DFT results

orthorhombic Hg$_{3}$MgSe$_{2}$Te$_{2}$ (Cmmm)
functional: BEEF-vdW
average DOS within approximately ±0.2 eV of the Fermi level: 0.468 states/eV per atom

rhombohedral SnCu$_{6}$ (R$\bar{3}$m), biaxially strained by +0.75% in the (10$\bar{1}$0) plane
functional: DFT-PBEsol
average DOS within approximately ±0.2 eV of the Fermi level: 0.297 states/eV per atom
E$_{strain}$: 0.572 meV/atom
mean biaxial stress (tension positive): 0.643 GPa

hexagonal MoWN$_{2}$ (P$\bar{6}$m2)
functional: DFT-r2SCAN
average DOS within approximately ±0.2 eV of the Fermi level: 0.516 states/eV per atom
avg. Fermi velocity v$_{F}$: 6.359 10⁵ m/s
shear modulus (VRH average): 166.9 GPa
VRH-averaged elastic modulus E: 436.2 GPa
C11: 652.3 GPa
C12: 192.0 GPa

tetragonal Ga$_{3}$Co$_{4}$Nb (I4/mmm)
functional: mBEEF
average DOS within approximately ±0.2 eV of the Fermi level: 0.300 states/eV per atom
spin polarization ratio near the Fermi energy: 6.63 %
maximum local spin moment: 0.827 μ_B